crystal & space group & system & method & remark & result \\
\hline
FeB2O4 & C2/c & Cu substituting for Fe, 1 in 4 & GGA-PBEsol & not the ground state & electronic DOS in a window of about ±0.4 eV centered on the Fermi energy 0.215 states/eV per atom; spin polarization around the Fermi energy -85.86 %; total spin magnetic moment of the cell 13 μ_B; highest spin magnetic moment among all atomic sites 3.627 μ_B \\
MnFeAl$_2$ & Cmcm, orthorhombic & neutral manganese vacancy, supercell size: 32 atoms & GGA-PBEsol & - & electronic DOS in a window of about ±0.4 eV centered on the Fermi energy 0.857 states/eV per atom; spin polarization around the Fermi energy -57.01 %; highest spin magnetic moment among all atomic sites 2.721 μ_B \\
Au$_5$AgGa$_2$ & I4/mcm, tetragonal & - & r²SCAN+SOC & - & electronic DOS in a window of about ±0.4 eV centered on the Fermi energy 0.243 states/eV per atom \\
Rh2Ga2Ge & P-3m1 & Si substituting for Ga, 1 in 12 & HISS & - & electronic DOS in a window of about ±0.4 eV centered on the Fermi energy 0.289 states/eV per atom \\
SrPtCu$_4$ & P$\bar{6}$m2, hexagonal & nickel incorporated on the copper sublattice (6-fold site), on 1 of 24 sublattice sites & r²SCAN & - & electronic DOS in a window of about ±0.4 eV centered on the Fermi energy 0.306 states/eV per atom \\
ω-Ta & - & - & WC & - & electronic DOS in a window of about ±0.4 eV centered on the Fermi energy 1.034 states/eV per atom \\
Nb$_2$CuZn$_3$ & P6$_3$/mmc, hexagonal & - & r²SCAN & - & electronic DOS in a window of about ±0.4 eV centered on the Fermi energy 0.806 states/eV per atom \\
IrPt$_2$S$_6$ & C2/m, monoclinic & neutral platinum vacancy, supercell size: 27 atoms & rVV10 & - & electronic DOS in a window of about ±0.4 eV centered on the Fermi energy 0.454 states/eV per atom \\
NbAu2 & P6/mmm & Sc substituting for Nb, 1 in 9 & HSE & - & electronic DOS in a window of about ±0.4 eV centered on the Fermi energy 0.255 states/eV per atom \\
SrScPt$_2$In & I$\bar{4}$m2, tetragonal & - & BLYP & - & electronic DOS in a window of about ±0.4 eV centered on the Fermi energy 0.689 states/eV per atom \\
FeGa & R$\bar{3}$m, rhombohedral & lead incorporated on the gallium sublattice (site 1 of 3), on 1 of 13 sublattice sites & r²SCAN+rVV10 & - & electronic DOS in a window of about ±0.4 eV centered on the Fermi energy 0.480 states/eV per atom; spin polarization around the Fermi energy -61.36 %; total spin magnetic moment of the cell 29.84 μ_B; highest spin magnetic moment among all atomic sites 2.644 μ_B \\
Ag$_6$GaAl & P4/mmm, tetragonal & magnesium incorporated on the silver sublattice (next to 8 Ag and 4 Ga), on 1 of 24 sublattice sites & r²SCAN+D3(BJ) & - & electronic DOS in a window of about ±0.4 eV centered on the Fermi energy 0.286 states/eV per atom \\
Ca$_3$Mg$_7$Ag$_4$ & C2/m, monoclinic & aluminum incorporated on the magnesium sublattice (site 2 of 4), on 1 of 21 sublattice sites & r²SCAN+SOC & - & electronic DOS in a window of about ±0.4 eV centered on the Fermi energy 0.492 states/eV per atom \\
Sn$_4$S$_5$ & I4/m, tetragonal & - & MS-B86bl & - & electronic DOS in a window of about ±0.4 eV centered on the Fermi energy 0.385 states/eV per atom \\
Y$_3$Ru$_2$In & P4/mmm, tetragonal & lead incorporated on the indium sublattice, on 1 of 4 sublattice sites & HSE & - & electronic DOS in a window of about ±0.4 eV centered on the Fermi energy 0.399 states/eV per atom \\
Au$_3$Al$_2$ & Pnma, orthorhombic & - & r²SCAN & doubtful & electronic DOS in a window of about ±0.4 eV centered on the Fermi energy 0.213 states/eV per atom \\